Within DFT (PBEsol), the band of the umbrella of CH3 bonded to N (2 modes per cell) at the reacting site after the step O-HfCl3* + Me2NNH2 → O-HfCl2(NHNMe2)* + HCl (earlier: HfCl4 binds at O-H and loses Cl as HCl) on α-cristobalite SiO2(101) with 4.9 single silanols per nm² (1.6 nm² cell) (remark: not checked against measurements; the product may have lower forms) is found to have an absolute IR intensity A per cell (E-field perpendicular to the surface) of 2.9 km/mol.